Computed values

Au$_{3}$YO$_{6}$ in #12
functional: r2SCAN meta-GGA
calculated band-gap energy: 1.29 eV

Cr3AgSe8 in C2/m
functional: TASK
calculated band-gap energy: 0.00 eV

TaC in P-62m, -3% biaxial strain in the (10-10) plane
functional: DFT-LDA
calculated band-gap energy: 0.00 eV

SnSb$_{3}$ in #166, -1% uniaxial strain along [11-20]
functional: DFT-LDA
calculated band-gap energy: 0.00 eV

Na2InBiI6 in R3, -1% biaxial strain in the (0001) plane
functional: HSE06 hybrid DFT
calculated band-gap energy: 2.21 eV

ordered Cd$_{0.5}$Zn$_{0.5}$S$_{0.25}$Te$_{0.75}$ in #160
functional: B1WC
calculated band-gap energy: 0.92 eV

Pt$_{5}$GeP in #123, on the lattice of Pt5SnP
functional: HSE06 hybrid DFT
calculated band-gap energy: 0.00 eV

F in #166, at 8 GPa
functional: DFT-LDA
calculated band-gap energy: 1.93 eV

Nb$_{6}$TaZr in #38
functional: HSE06 hybrid DFT
calculated band-gap energy: 0.00 eV

Al$_{4}$In$_{2}$As$_{3}$Sb$_{3}$ in #156
functional: DFT-LDA
calculated band-gap energy: 0.00 eV

ZnLi$_{2}$Si in #216
functional: vdW-DF-cx
remark: doubtful: the gap is so narrow that the bands may be crossed or inverted
calculated band-gap energy: 0.14 eV

ZnMnSrP in #129
functional: HISS
calculated band-gap energy: 0.00 eV

WTeO6 in Cmmm
functional: r2SCAN meta-GGA
calculated band-gap energy: 1.70 eV

Zn6SSe2Te3 in Amm2
functional: DFT-LDA
calculated band-gap energy: 0.72 eV

BeSnPbSe$_{3}$ in #11
functional: SOGGA
remark: doubtful: the gap is so narrow that the bands may be crossed or inverted
calculated band-gap energy: 0.04 eV

Ga$_{4}$Au$_{3}$AgO$_{8}$ in #166
functional: GW (G₀W₀@r²SCAN)
calculated band-gap energy: 1.31 eV

LaLuSbBi in #160
functional: rSCAN
calculated band-gap energy: 0.00 eV

Ge3Bi2Te6 in R3m, at 2 GPa
functional: r²SCAN+rVV10
calculated band-gap energy: 0.00 eV
measured: Ge3Bi2Te6 (R-3m) at ambient pressure: band gap = 0.24 eV (0 K)

Ni$_{2}$Ru$_{3}$GeSi$_{4}$ in #38
functional: DFT (PBEsol)
calculated band-gap energy: 0.00 eV

Ag$_{3}$P$_{11}$ in #8
functional: r²SCANh
calculated band-gap energy: 1.49 eV

CaSr$_{5}$O$_{6}$ in #12, -3% biaxial strain in the (010) plane, other dimensions held
functional: r2SCAN meta-GGA
calculated band-gap energy: 3.66 eV

Ni$_{3}$Au$_{3}$Co in #44
functional: PBEsol+DMFT
calculated band-gap energy: 0.00 eV

FeCu$_{4}$Si$_{2}$S$_{7}$ in #5
functional: PBE0-1/3
remark: not the ground state
calculated band-gap energy: 3.95 eV

Al$_{2}$ZnS$_{4}$ in #164
functional: PBEsol+D3(BJ)
calculated band-gap energy: 0.64 eV
measured: Al2ZnS4 (spinel, Fd-3m): band gap = 3.42 eV